DFT results

| Formula | Space group | Theory | Magnetization M [μB per atom] |
|---|---|---|---|
| calcium nitride hydride | I4_1/amd, no. 141 | r²SCAN+D3 | 0.00 |
| RbLiPdAs2 | Cmcm | r2SCAN | 0.00 |